formula & space group & case & method & remark & result & measured \\
\hline
Cd4STe3 & Pmn21 & Sb substituting for Cd (site 3 of 3), 1 in 16 & LC-ωPBE & doubtful & theoretical largest energy gap near the Fermi level 5.542 eV & - \\
La$_4$Ni$_6$Pt$_2$SiGe$_7$ & I$\bar{4}$2m & - & r²SCAN+rVV10 & - & DOS within ~0.4 eV of E$_F$ 0.565 states/eV per atom; mixing enthalpy with respect to P$\bar{4}$m2 La$_2$Ni$_3$PtGe$_4$ and P$\bar{4}$m2 La$_2$Ni$_3$PtSi$_4$ 2.698 meV/atom & - \\
L21 GdAu$_2$In & - & (110) slab, thickness t = 7.3 Å & hybrid DFT (HSE06) & - & theoretical band gap 0.0 eV & - \\
Ti3Hf2C2N3 & Imm2 & - & HSE12 & - & DOS within ~0.4 eV of E$_F$ 0.261 states/eV per atom & - \\
CsBiSTe & R3m & - & DFT (PBEsol) & doubtful & reciprocal of the direction-averaged inverse hole effective mass 0.621 m₀ & - \\
HfNi2Cu & I4/mmm & Sc substituting for Hf, 1 in 8 & DFT (PBEsol) & - & ΔE$_{sub}$ 0.2 eV & - \\
CuNbO3 & P21/c & - & optB86b-vdW & - & theoretical band gap 0.7 eV & CuNbO3 (C2/m): band gap = 2.0 eV (approximate value) \\
Sc$_2$ZrPd$_3$ & P4/mmm & - & DFT (r2SCAN) & - & unit cell dimension a 3.252 Å; cell length c 10.21 Å; crystal density 7.691 g/cm³; mean NN distance 2.838 Å; smallest interatomic separation 2.814 Å & - \\
ScNbB3 & Cmcm & neutral B interstitial, 50-atom cell & DFT (PBEsol) & - & DOS within ~0.4 eV of E$_F$ 0.281 states/eV per atom & - \\
Co$_2$PtNiCu$_4$ & P3m1 & (11$\bar{2}$0) slab, thickness t = 6.4 Å & r²SCAN+rVV10 & - & work function Φ 4.7 eV & - \\
MnFe$_2$Ni & P4mm & (110) slab, thickness t = 3.4 Å & PET-OMat-S (machine-learned potential) & - & E$_{surf}$ 2.3 J/m2 & - \\
Cd$_9$SnSe$_8$ & Cm & intermediate pair configuration & SOGGA & doubtful: it includes the strain energy of another functional's geometry & pair interaction energy (negative = attractive) -0.578 eV & - \\
CaScNi$_2$Al$_4$ & Amm2 & (010) slab, thickness t = 10.0 Å & hybrid DFT (HSE06) & - & work function Φ 4.0 eV & - \\
Cs$_2$AgRhF$_6$ & Fm$\bar{3}$m & - & MS1 & doubtful & reciprocal of the direction-averaged inverse hole effective mass 7.756 m₀ & - \\
indium pyrosilicate & C2/m & titanium substitutional on indium (Ti$_{In}$), 1 out of 8 & MS0 & - & net magnetic moment of the simulation cell (spin only) 1 Bohr magnetons; maximum spin magnetic moment on a single atom 0.898 Bohr magnetons & - \\
BaZrSiO$_5$ & C2/c & potassium substitutional on barium (K$_{Ba}$), 1 out of 4 & DFT (r2SCAN) & - & unit cell dimension a 7.025 Å; b lattice parameter 9.403 Å; cell length c 7.604 Å; ⟨d$_{NN}$⟩ (dopant site, 7-fold coordination) 2.730 Å; volumetric strain based on volume per atom -0.062 % & - \\
Ga3PAs2 & C2221 & - & HISS+SOC & - & theoretical band gap 2.0 eV & - \\
Si$_2$CGe & C2 & (100) slab, thickness t = 6.9 Å & DFT (r2SCAN) & - & EA 4.5 eV & - \\
Ba$_6$PtS$_5$ & C2/m & (010) slab, thickness t = 6.7 Å & r²SCAN+rVV10 & - & E$_{surf}$ 0.9 J/m2 & - \\
PdAl$_2$ & Fm$\bar{3}$m & scandium substitutional on aluminum (Sc$_{Al}$), 1 out of 16 & hybrid DFT (HSE06) & doubtful: it includes the strain energy of another functional's geometry & ΔE$_{sub}$ 0.1 eV & - \\
Cs2MgBrCl3 & Immm & - & DFT (r2SCAN) & - & polycrystalline shear wave velocity 1.558 km/s; Debye characteristic temperature from elastic data 161.5 K & - \\
Nb$_3$B$_2$ & P4/mbm & molybdenum substitutional on niobium (Mo$_{Nb}$) (6-fold site), 1 out of 18 & PET-MAD-S 1.6 (machine-learned potential) & - & ΔE$_{sub}$ 0.5 eV & - \\
Mn3Au4 & I4/mmm & (110) surface, 4.7 Å film & DFT (PBEsol) & not the ground state & mean NN distance 2.676 Å; film thickness t from the outermost nuclear positions 2.639 Å; smallest interatomic separation 2.642 Å & - \\
Ga$_2$PAs & - & slab cut parallel to the (0001) plane, thickness of about 13 Å, with substitution of the outermost Ga by Al & rMGGAC & doubtful: the run may have ended in a false, metastable or unconverged electronic or spin state & DOS within ~0.2 eV of E$_F$ 0.620 states/eV per atom & - \\